Simulation summary

According to r2SCAN+rVV10, SiMe4 adsorbed on hydroxylated monoclinic HfO2(-111), with 2.3 terminal OH, 2.3 bridging OH and 2.3 H2O per nm² (intact molecule, surface coverage 0.76 nm^-2) has a Q_Bader(adsorbate), net of 0.02 e and an adsorption-induced vacuum level shift of -0.19 eV. At the DFT (r2SCAN) level, single hydrogen atom at an oxygen vacancy site in a-Ga₂O₃ (charge state +1, H bonded to two Ga atoms (1.59 and 2.15 Å), closest O 2.50 Å away from H) (remark: a learned potential made the glass; this method's wavenumbers just missed their lab check) shows a highest H vibrational frequency in the harmonic approximation of 1745 cm^-1 and a Bader charge on H of -0.46 e. At the B2GP-PLYP-D3(BJ)//ωB97X-D3(BJ) level, dissociative ionization of gaseous H₃PO₄ to PO(OH)₂⁺ + OH + 2e⁻ by electron impact (parent molecule: phosphoric acid) (remark: not checked against measurements) shows a 0 K thermochemical limit for the reaction of 13.14 eV. According to binary-encounter-Bethe (BEB) theory on Hartree-Fock orbitals with an ωB97M-V threshold, gaseous Si(allyl)Cl3 (name: (allyl)trichlorosilane) (remark: not checked against measurements) has a total electron impact ionisation cross-section at 70 eV of 18.3 Å², a total electron impact ionisation cross-section at 100 eV of 17.7 Å², a total electron impact ionisation cross-section at 200 eV of 13.8 Å², a total electron impact ionisation cross-section at 500 eV of 8.00 Å² and a total electron impact ionisation cross-section at 1000 eV of 4.81 Å². At the RPBE level, Ru (remark: not checked against measurements) shows a squared Drude plasma frequency (ħω_p)² along a of 67.3 eV² and a (ħω_p,c)² of 84.4 eV². According to r2SCAN on r2SCAN+rVV10 geometries, a freestanding Hf₀.₅Zr₀.₅O₂ membrane with (001) faces and 6 cation layers, derived from the monoclinic P21/c polymorph (alternating Hf and Zr planes, 1 O per surface per 27 Å² cell replaced by 2 F each) (remark: not checked against measurements) has a surface energy per unit area (mean of both faces, relative to the crystal and free HF and H2O at 0 K) of -0.06 J m-2, an energy with respect to the bulk monoclinic (P21/c) phase and isolated HF and H₂O molecules at 0 K of -17.1 meV per cation, a parent bulk phase energy with the monoclinic (P21/c) bulk set to zero of 0.3 meV per cation, a ΔE per O → 2 F exchange vs. the bare slab (HF in, H₂O out, negative if favorable) of -2.877 eV and an absolute difference in E_vac between the top and bottom surfaces of 0.07 eV. At the hybrid DFT (HSE06) level, interstitial zinc (Znᵢ) diffusion in α-quartz SiO₂ (No. 154) (path: the lowest for long-range travel along one line, charge +2) (remark: not checked against measurements) shows a diffusion energy barrier of 0.10 eV, a migration volume (positive if pressure raises the barrier) of -4.1 Å^3, a slope of migration energy vs. tensile biaxial strain in the (001) plane of 5 meV/%, a lowest (signed) strain coefficient of the migration energy among orientations, under uniaxial tension along [100] of -10 meV/% and a (∂Em/∂ε)_max over orientations, uniaxial stress along [100], tension positive of 27 meV/%. At the r2SCAN-D4//ωB97X-D3(BJ) level, the gas-phase dissociative ionization e⁻ + Ru(dmbd)(CO)3 → Ru(CO)3⁺ + dmbd + 2 e⁻ (dmbd: 2,3-dimethylbutadiene) (remark: not checked against measurements) shows a 0 K thermochemical limit for the reaction of 10.53 eV. According to DFT (LDA), Al₀.₇₅Sc₀.₂₅N in the flat-layer P6_3/mmc-type hexagonal structure (planarity imposed), 8.33% of cation sites occupied by Y (epitaxially strained to the (0001) plane of the wurtzite phase at 0% biaxial strain, single Al₃₂Sc₁₂Y₄N₄₈ SQS) (remark: not checked against measurements) has an a-axis length of 3.266 Å and a unit-cell parameter c of 4.484 Å. At the r2SCAN+rVV10 + harmonic transition-state theory on rescaled rev-vdW-DF2 geometries and vibrations level, near-surface N out-diffusion in Rh(111) (1.8 N atoms/nm², from the most stable subsurface site within 2.15 Å of the surface to the most stable surface site) (remark: the slab may have a lower magnetic state) shows a base-10 logarithm of the rate constant in s⁻¹ at 200 °C of 11.9, a base-10 logarithm of the rate constant in s⁻¹ at 300 °C of 12.1 and a base-10 logarithm of the rate constant in s⁻¹ at 400 °C of 12.3. According to DFT-PBEsol, O-deficient monoclinic ZrO₂ (P21/c) with 1.56% of O sites vacant and uncompensated (coherent with the polar phase's (111) plane at +2% biaxial strain, in its own energetically preferred orientation, Zr₃₂O₆₃ simulation cell) (remark: not checked against measurements) has a shortest pseudocubic lattice parameter of 4.955 Å, an intermediate pseudocubic lattice parameter of 5.108 Å and a maximum pseudocubic lattice parameter of 5.335 Å. At the CCSD(T)//ωB97X-D3(BJ) level, the gas-phase dissociative electron attachment e⁻ + La(OH)2 → La(OH) + OH⁻ (remark: not checked against measurements) shows a 0 K thermochemical limit for the reaction of 3.30 eV. According to harmonic transition-state theory on RPBE//rev-vdW-DF2, the reaction Al(C2H5)3* + NiCl2* → Al(C2H5)3Cl* + NiCl* on Al/Ni-terminated NiAl(110) (remark: the saddle is only one stage's, and another may be higher; DFT didn't follow the whole path) has a log10 of the forward rate constant in site⁻¹ s⁻¹ at 200 °C and unit coverages of 7.9, a log10 of the forward rate constant in site⁻¹ s⁻¹ at 300 °C and unit coverages of 9.0, a log10 of the forward rate constant in site⁻¹ s⁻¹ at 400 °C and unit coverages of 9.8 and a log10 of the site-normalized backward rate constant in s⁻¹ at unit coverages, 300 °C of 10.3. At the transition-state theory on r2SCAN+rVV10 level, the reaction [C5H7O2]* + Mo(PhEt)2 → [C5H7O2]Mo(PhEt)* + PhEt (Mo(PhEt)2 = bis(ethylbenzene)molybdenum) at a full inhibitor layer of acetylacetone (enol) (bound by Hacac → C5H7O2* + ½ H2; 3.4 per nm²), less one molecule per cell, on pristine TiN(100) (10 Pa gas pressure, 1.78 nm² cell) (remark: not checked against measurements; from a constrained structure, not a true saddle; its electronic state is in doubt; with estimated vibrations) shows a log10 of the frequency factor for reaction of the adsorbed molecule in s⁻¹ at 250 °C of 12.8 and a lg(k/s⁻¹) for the reaction starting from the adsorbed state, 250 °C of -15.9. According to rev-vdW-DF2, bond scission in CHCCH* to give CHC* and CH* on the NiSi(111) slab terminated by Ni and Si and precovered with silicon at 10.4 atoms/nm² (A = 1.16 nm²) (remark: not checked against measurements; the surface itself rearranges) has a surface reaction energy ΔE, each adsorbate in its own cell of -0.13 eV. At the r2SCAN+rVV10 level, MoO2Cl2 adsorbed on a full inhibitor layer of acetylacetone (enol) (bound by Hacac → C5H7O2* + ½ H2; 2.7 per nm²) on clean Cu(111) (supercell area of 1.48 nm²) (remark: not checked against measurements; the adsorbed precursor is ionized, so this holds only at about one per cell) shows an energy change on adsorption of the intact molecule (negative if bound) of -0.73 eV.